Computed values

Pt3Cu2 (R-3m, rhombohedral) by r²SCAN+SOC => atomic volume 14 Å3/atom
NiMo5Ir2 (P-4m2, tetragonal) by SevenNet-l3i5 (machine-learned potential) => lowest zone-center optical phonon frequency (negative if imaginary) -30.33 1/cm